DFT results

compound & space group & case & method & remark & result \\
\hline
lead metaniobate (PbNb$_{2}$O$_{6}$) & C2/m, monoclinic & +3% (001) biaxial strain, out-of-plane dimension fixed & GGA-PBEsol & - & lowest optical phonon at the zone centre (negative if imaginary) 27.05 cm⁻¹ \\
Ca$_{2}$LiPO & P4/mmm, tetragonal & - & rMS-RPBEl & - & hole mass (harmonic mean over directions) 0.262 m_e \\
ordered Ba$_{0.5}$Ca$_{0.5}$LiP & P$\bar{3}$m1, trigonal & - & r²SCAN & - & volume 22 Å³/atom \\
VCu$_{2}$LiS$_{3}$Se & Cm, monoclinic & - & r2SCAN+SOC & doubtful & hole mass (harmonic mean over directions) 0.814 m_e \\
ordered Mg$_{0.4}$Zn$_{0.6}$S$_{0.8}$Se$_{0.2}$ & Imm2, orthorhombic & - & PET-MAD-S 1.6 (machine-learned potential) & - & bulk modulus 66 GPa \\
AlB$_{2}$P$_{2}$Sb & P3m1, trigonal & cell parameters taken from GaB$_{2}$P$_{2}$Sb & r²SCAN & - & mean distance to the nearest neighbour 2.123 Å; mean distance from the Al site to its 4 nearest neighbours 2.297 Å \\
C15 NbCo2 & Fd-3m & - & HSE & without LO-TO splitting & highest zone-center phonon frequency 386 cm-1 \\
BiLaNa$_{2}$Te$_{3}$S & Pm, monoclinic & - & r²SCAN & - & mean electron effective mass 0.29 m_e \\
Ti$_{2}$Pt$_{2}$GePb & R3m, rhombohedral & - & DFT-LDA & - & mean electron effective mass 0.64 m_e \\
Pd$_{2}$CuMg & P4/mmm, tetragonal & - & HSE & without LO-TO splitting & highest zone-center phonon frequency 277 cm-1 \\
AgCu$_{2}$Pd & P4/mmm, tetragonal & cell parameters taken from PdCu$_{2}$In & DFT-LDA & doubtful & density of states within about 0.2 eV of the Fermi level 0.316 states/eV per atom \\
CrMn2Ga & Fm-3m & +1.2% biaxial strain in the (001) plane & r²SCAN & doubtful: the run may have ended in a false, metastable or unconverged electronic or spin state & lowest optical phonon at the zone centre (negative if imaginary) 156.5 cm⁻¹ \\
Sr$_{2}$ZnNBi & P2$_{1}$/m, monoclinic & - & PET-OMAD-S+D3(BJ) (machine-learned potential) & - & shear modulus (Hill average) 28.45 GPa; Young's modulus (Hill average) 71.66 GPa; Poisson's ratio (Hill average) 0.260; longitudinal speed of sound in a polycrystal 3.690 km/s; transverse speed of sound in a polycrystal 2.103 km/s; elastic Debye temperature 241.5 K \\
Co$_{4}$AgTi & F$\bar{4}$3m, cubic & - & GGA-PBEsol & doubtful & net magnetic moment 0.7 μB/atom \\
IrCo$_{3}$Sb$_{4}$Te$_{4}$ & R3, rhombohedral & - & r²SCAN & - & formation energy -0.2 eV/atom \\
AlPd & R$\bar{3}$m, rhombohedral & - & r²SCAN & - & density of states within about 0.4 eV of the Fermi level 0.307 states/eV per atom; shear modulus (Hill average) 53.68 GPa; Young's modulus (Hill average) 145.9 GPa; elastic constant C11 266.9 GPa; elastic constant C12 131.7 GPa; elastic constant C13 116.3 GPa \\